When ordered Ba₁.₅Sr₀.₅GeO₃ (P-3m1) (+1% biaxial strain in the (10-10) plane) is calculated with rMS-RPBEl (remark: doubtful), the average electron effective mass is 1.00 m_e.
We ran PET-OMat-S (machine-learned potential) on ordered MgPbTe₀.₇₅S₀.₂₅Se (P1) and found that its volume per atom is 27.1 A^3/atom.
We ran SevenNet-l3i5 (machine-learned potential) on TiFeN (P4/nmm) (remark: without LO-TO splitting) and found that its top zone-centre optical mode is 585 1/cm.
We ran AM05 on TiMnCo₄Si₂ (P4/nmm) and found that its D(E) averaged from about 0.4 eV below to about 0.4 eV above EF is 0.585 states/eV per atom, its spin polarisation in the vicinity of the Fermi level is 5.49 % and its maximum local spin moment is 3.039 Bohr magnetons.